DFT results

At the harmonic transition-state theory on r2SCAN+rVV10//rev-vdW-DF2 level, the reaction Ir(MeCp)* + O* → Ir* + cyclo[C(CH3)CH(O)CHCHCH]* on Ir(100) (remark: the same calculation in rev-vdW-DF2 missed its lab check on barriers; the saddle is only one stage's, and another may be higher; DFT didn't follow the whole path) shows a log10 of the site-normalized forward rate constant in s⁻¹ at unit coverages, 200 °C of -15.5, a log10 of the site-normalized forward rate constant in s⁻¹ at unit coverages, 300 °C of -10.8, a log10 of the site-normalized forward rate constant in s⁻¹ at unit coverages, 400 °C of -7.5 and a log10 of the site-normalized backward rate constant in s⁻¹ at unit coverages, 300 °C of -2.9.
According to harmonic transition-state theory on RPBE//rev-vdW-DF2, CH2OH* → HCHO* + H* on Si-terminated HfSi(210) (b < c < a) has a lg(k_fwd/s⁻¹) at 200 °C of 6.7, a lg(k_fwd/s⁻¹) at 300 °C of 7.7, a lg(k_fwd/s⁻¹) at 400 °C of 8.5 and a log10 of the site-normalized backward rate constant in s⁻¹ at unit coverages, 300 °C of 1.6.
According to harmonic transition-state theory on rev-vdW-DF2, the reaction Rh(Me-amd)(CO)2* → Rh(CO)2* + Me-amd* on Rh(111) precovered with 5.7 NH per nm² (1.57 nm² cell, Me-amd: N,N'-dimethylacetamidinate) (remark: this method missed its lab check on clean surfaces' barriers; the barrier may be too high, as the path starts above the reactants' lowest state; may be too fast, as any rise to the separated fragments isn't counted) has a lg(k_fwd/s⁻¹) at 200 °C of 6.9, a lg(k_fwd/s⁻¹) at 300 °C of 7.8, a lg(k_fwd/s⁻¹) at 400 °C of 8.4 and a log10(reaction probability per collision from the gas) at 300 °C, site blocking by the layer ignored of 0.0.
According to harmonic transition-state theory on optB88-vdW//rev-vdW-DF2, dissociation of adsorbed Ru(cyclo[CCHCHCHCHCH]) into Ru* and cyclo[CCHCHCHCHCH]* on Ru(10-11) (remark: the same calculation in rev-vdW-DF2 missed its lab check on barriers; an adsorbate's ring lies on the surface, and has nearly left its metal) has a lg(k_fwd/s⁻¹) at 200 °C of 8.2, a lg(k_fwd/s⁻¹) at 300 °C of 9.1 and a lg(k_fwd/s⁻¹) at 400 °C of 9.7.
According to harmonic transition-state theory on rev-vdW-DF2, the surface reaction Ni(CH2CHCH2)2(ads) → Ni(CH2CHCH2)(CH2CHCH)(ads) + H(ads) on Ni/Si-terminated NiSi(111) initially covered with 5.2 I adatoms per nm² (lateral cell area: 1.16 nm²) (remark: this method missed its lab check on clean surfaces' barriers; the layer rearranges into a higher form than its reference, and a lower one may exist; may be too fast, as any rise to the separated fragments isn't counted) has a lg(k_fwd/s⁻¹) at 200 °C of 4.3, a lg(k_fwd/s⁻¹) at 300 °C of 5.9, a lg(k_fwd/s⁻¹) at 400 °C of 7.1 and a log10(reaction probability per collision from the gas) at 300 °C, site blocking by the layer ignored of -6.0.
At the harmonic transition-state theory on r2SCAN+rVV10//rev-vdW-DF2 level, the reaction MoH2Cp2* + H* → MoHCp2* + H2* on Mo(321) precovered with 10.8 H per nm² (lateral cell area: 1.67 nm²) (remark: the same calculation in rev-vdW-DF2 missed its lab check on clean surfaces' barriers; an adsorbate's ring lies on the surface, and has nearly left its metal; the barrier may be too high, as the path starts above the reactants' lowest state; may be too fast, as any rise to the separated fragments isn't counted) shows a log10 of the site-normalized forward rate constant in s⁻¹ at unit coverages, 200 °C of -12.5, a log10 of the site-normalized forward rate constant in s⁻¹ at unit coverages, 300 °C of -8.0 and a log10 of the site-normalized forward rate constant in s⁻¹ at unit coverages, 400 °C of -4.8.
At the harmonic transition-state theory on rev-vdW-DF2 level, the reaction RuCl4* + AlCl2* → AlCl3* + RuCl3* on Al/Ru-terminated RuAl(110) (remark: this method missed its lab check on barriers; close to its periodic image, so may depend on the cell's size; the saddle is only one stage's, and another may be higher; DFT didn't follow the whole path) shows a log10 of the site-normalized forward rate constant in s⁻¹ at unit coverages, 200 °C of 5.0, a log10 of the site-normalized forward rate constant in s⁻¹ at unit coverages, 300 °C of 6.4, a log10 of the site-normalized forward rate constant in s⁻¹ at unit coverages, 400 °C of 7.5 and a log10 of the site-normalized backward rate constant in s⁻¹ at unit coverages, 300 °C of 8.4.
According to harmonic transition-state theory on rev-vdW-DF2, Co(CO)3(NO)* → Co(CO)3* + NO* on Co-precovered, Si-terminated CoSi2(111) (5.4 Co/nm²) (lateral cell area: 1.12 nm²) (remark: this method missed its lab check on clean surfaces' barriers; an adsorbed state may be short-lived; it may split as it lands; may be too fast, as any rise to the separated fragments isn't counted) has a lg(k_fwd/s⁻¹) at 200 °C of 5.4, a lg(k_fwd/s⁻¹) at 300 °C of 6.8 and a lg(k_fwd/s⁻¹) at 400 °C of 7.8.
At the harmonic transition-state theory on rev-vdW-DF2 level, the reaction CHOH* → COH* + H* on Si/Ti-terminated C54-TiSi2(131) (axes a < b < c) (remark: this method missed its lab check on barriers) shows a lg(k_fwd/s⁻¹) at 200 °C of 5.0, a lg(k_fwd/s⁻¹) at 300 °C of 6.4, a lg(k_fwd/s⁻¹) at 400 °C of 7.4 and a log10 of the site-normalized backward rate constant in s⁻¹ at unit coverages, 300 °C of 8.6.